First-principles data

Formula & Case & Functional & Remark & Result \\
\hline
otherwise hydrogen-terminated 4H-SiC(0001) surface with steps one bilayer high & reaction SiHCl3(g) → SiHCl2* + Cl* (dissociative adsorption) at two neighbouring atoms of a step's edge (bare C and bare C), surface cell area 2.62 nm² & rev-vdW-DF2//r2SCAN+rVV10 & not checked against measurements & E_rxn (product vs. separated reactants) -1.63 eV \\
decomposition of adsorbed Rh(acac)(CO) to adsorbed Rh(CO) and adsorbed acetylacetonate on the (211) surface of rhodium & acac: acetylacetonate & RPBE//rev-vdW-DF2 & this method puts whole depositions too far uphill & ΔEr (each adsorbed species calculated separately) -0.19 eV \\
a-HfO₂ with a surface OH coverage of 6.7 per nm² & reaction O-H* + HfCpCl3 → O-Hf(C5H5)Cl2* + HCl (HfCpCl3 = trichloro(cyclopentadienyl)hafnium) at a full inhibitor layer of bis(dimethylamino)dimethylsilane (bound by SiMe2(NMe2)2 + H* → SiC4H12N* + C2H7N; 1.7 per nm²), less one molecule per cell,, 1.19 nm² surface unit cell & optB88-vdW//r2SCAN+rVV10 & not checked against measurements; one patch of a glass that a learned potential made; the separated products may be too high & reaction energy to the fully separated products, referenced to the separated reactants -0.79 eV \\
amorphous TiO2 with 4.1 OH per nm² & reaction [C4H9S]* + Ti(NMe2)4 → NMe2* + [C4H9S]Ti(NMe2)3 (Ti(NMe2)4 = tetrakis(dimethylamido)titanium) at a full inhibitor layer of butanethiol (bound by BuSH + OH* → C4H9S* + H2O; 2.7 per nm²), 1.46 nm² cell & optB88-vdW//r2SCAN+rVV10 & not checked against measurements; one patch of a glass that a learned potential made & reaction energy to the fully separated products, referenced to the separated reactants 0.37 eV \\
C₂H₅(a) → CH₃(a) + CH₂(a) at the Si-terminated Mo₅Si₃(110) surface & - & rev-vdW-DF2 & not checked against measurements & ΔEr (each adsorbed species calculated separately) -0.01 eV \\
Si(100)-(2×1), with one H on each dimer atom & etch step (*Si)2(*SiH)SiF + H2O2(g) → (*Si)2SiF(OH) + *SiH(OH) (H2O2 breaking the Si-Si dimer bond), 1.18 nm² cell & HSE06-D3(BJ)//r2SCAN+rVV10 with a ωB97M-V cluster correction & not checked against measurements; other bonds change too & product energy with respect to the separated reactants -5.44 eV \\
(0001) surface of β-Si₃N₄ with 6.0 OH and 6.0 NH groups per square nanometre & reaction [C4H12NSi]* + Ru(tmm)(CO)3 → [C4H12NSi]Ru(tmm)(CO)2* + CO (Ru(tmm)(CO)3 = tricarbonyl(trimethylenemethane)ruthenium) at a full inhibitor layer of bis(dimethylamino)dimethylsilane (bound by SiMe2(NMe2)2 + H* → SiC4H12N* + C2H7N; 2.0 per nm²), less one molecule per cell,, 1.50 nm² surface unit cell & r2SCAN+rVV10 & not checked against measurements; the slab has a lower form & adsorbed-product state energy with respect to the isolated reactants 1.03 eV; reaction energy to the fully separated products, referenced to the separated reactants 1.04 eV \\
reaction cyclo[CH(SiCl)CHCHCHCH]* → (Cp)* + SiCl* on Ni/Si-terminated NiSi(010) (axes b < a < c) & - & r2SCAN+rVV10//rev-vdW-DF2 & not checked against measurements & ΔEr (each adsorbed species calculated separately) -0.31 eV \\
elementary step Ti(C₂H₄)F₃* → TiF₃* + C₂H₄* on Al-terminated γ-phase TiAl(110) & - & rev-vdW-DF2 & this method puts whole depositions too far uphill & ΔEr (each adsorbed species calculated separately) 0.70 eV \\
the reaction CH3CH2OH* → CH3CHOH* + H* on Mo(110) precovered with 1.8 CH2CHCHCH2 per nm² & 1.12 nm² cell & optB88-vdW//rev-vdW-DF2 & not checked against measurements & ΔEr (each adsorbed species calculated separately) -0.35 eV \\
bare ruthenium(0001) & reaction Mo(NtBu)2(NMe2)2 → Mo(NtBu)2(NMe2)* + NMe2* (Mo(NtBu)2(NMe2)2 = bis(tert-butylimido)bis(dimethylamido)molybdenum), 1.57 nm² surface unit cell & RPBE//r2SCAN+rVV10 & not checked against measurements & adsorbed-product state energy with respect to the isolated reactants 0.25 eV \\
reaction HiPr-amd* → iPr-amd* + H* on Co(0001) & HiPr-amd: N,N'-diisopropylacetamidine, iPr-amd: N,N'-diisopropylacetamidinate & optB88-vdW//rev-vdW-DF2 & not checked against measurements & ΔEr (each adsorbed species calculated separately) -0.38 eV \\
hydroxylated MgO(111), with 13.1 bridging OH per nm² & reaction O-H* + SiMe3(NMe2) → O-SiMe3* + HNMe2 (first ligand exchange), 0.91 nm² cell & rev-vdW-DF2//r2SCAN+rVV10 & not checked against measurements; other bonds change too & reaction energy with both reactants and products at infinite separation -0.71 eV; reaction energy ΔE, separated reactants → adsorbed products (before desorption) -1.19 eV; energy of desorption of the gaseous product 0.48 eV \\
surface reaction SiICH₃(ad) → CH₃(ad) + SiI(ad) on Si-terminated MoSi₂(10-11) (hexagonal phase) & - & RPBE//rev-vdW-DF2 & not checked against measurements & ΔEr (each adsorbed species calculated separately) -0.31 eV \\
surface reaction ScCl₃(ads) + AlH₂(ads) → AlH₂Cl(ads) + ScCl₂(ads) on Al/Sc-terminated Al₃Sc(111) & - & r2SCAN+rVV10//rev-vdW-DF2 & this method puts whole depositions too far uphill & ΔEr (each adsorbed species calculated separately) 0.95 eV \\
otherwise clean Si(001)-2×1, with its top three layers of Ge & reaction H* + H* → H2(g) (recombinative desorption) at neighbouring atoms of two dimers in one row (Ge-H and Ge-H), surface cell area 2.36 nm² & HSE06-D3(BJ)//r2SCAN+rVV10 & not checked against measurements; a state with two lone dangling bonds may have a lower, spin-polarized form & reaction energy including product desorption 0.91 eV; reaction energy to the adsorbed products, before desorption 1.13 eV \\
surface reaction BBB_ads → B2_ads + B_ads on single-crystal Ir(111) & - & rev-vdW-DF2 & not checked against measurements & ΔEr (each adsorbed species calculated separately) -0.12 eV \\
CHC* dissociation into CH* and C* on the N/Ti-terminated TiN(100) surface & - & rev-vdW-DF2 & not checked against measurements & ΔEr (each adsorbed species calculated separately) 1.54 eV \\
Si₄₆N₃₂C₂₆H₂₈ model of a-SiCN:H at 21 at% H & reaction Si-C + H2O → Si-OH + H-C of one molecule with one Si-C bond, at a single typical bond 2.08 Å long, where the attacked Si has 1 Si–H, 1 Si–N and 2 Si–C bonds and the leaving C has 1 C–H and 3 C–Si bonds, the reacting one at 93°, 120° and 138° to the others & rev-vdW-DF2 on r2SCAN+rVV10 geometries & the same calculation in r2SCAN+rVV10 missed its lab check on reaction energies; the glass is a bond-switching model; other bonds change too; this glass's gap and easiest reactions may be those of defects & reaction energy ΔE referenced to the isolated molecule and the bare glass, negative if favorable -0.74 eV \\
bare copper(111) & reaction [C5H7O2]* + Hf(MeCp)2Me(OMe) → Me* + [C5H7O2]Hf(MeCp)2(OMe)* (Hf(MeCp)2Me(OMe) = methoxo(methyl)bis(methylcyclopentadienyl)hafnium) at a full inhibitor layer of acetylacetone (enol) (bound by Hacac → C5H7O2* + ½ H2; 2.7 per nm²), 1.48 nm² surface unit cell & r2SCAN+rVV10 & not checked against measurements; a product has no bond to the surface, and might desorb & adsorbed-product state energy with respect to the isolated reactants -1.48 eV \\
a-SiO₂ with a surface OH coverage of 4.1 per nm² & reaction O-[C3H9Si]* + Hf(NEtMe)4 → O-Hf(NEtMe)3* + [C3H9Si]NEtMe (Hf(NEtMe)4 = tetrakis(ethylmethylamido)hafnium) at a full inhibitor layer of (dimethylamino)trimethylsilane (bound by SiMe3(NMe2) + H* → SiC3H9* + C2H7N; 2.8 per nm²), less one molecule per cell,, 1.45 nm² surface unit cell & r2SCAN+rVV10 & not checked against measurements; one patch of a glass that a learned potential made; other bonds change too; the slab has a lower form & reaction energy to the fully separated products, referenced to the separated reactants -2.08 eV \\
loss of fluorine from Al(CH₃CH(CH₂)CH₃)3F* to form Al(CH₃CH(CH₂)CH₃)3* and F* on aluminum-terminated Al₃Ti(110) & - & RPBE//rev-vdW-DF2 & this method puts whole depositions too far uphill & ΔEr (each adsorbed species calculated separately) 0.67 eV \\
surface reaction SiHCl₂(a) → SiHCl(a) + Cl(a) on the Si termination of HfSi(210) (unit cell axes b < c < a) & - & r2SCAN+rVV10//rev-vdW-DF2 & not checked against measurements & ΔEr (each adsorbed species calculated separately) -0.34 eV \\
amorphous Al2O3 with 7.2 OH per nm² & reaction [C3H7O]* + MoCl5 → Cl* + [C3H7O]MoCl4 at a full inhibitor layer of isopropanol (bound by iPrOH + OH* → C3H7O* + H2O; 3.6 per nm²), less one molecule per cell,, 1.11 nm² cell & optB88-vdW//r2SCAN+rVV10 & not checked against measurements; one patch of a glass that a learned potential made; the slab has a lower form & adsorbed-product state energy with respect to the isolated reactants -1.56 eV; reaction energy to the fully separated products, referenced to the separated reactants -0.44 eV \\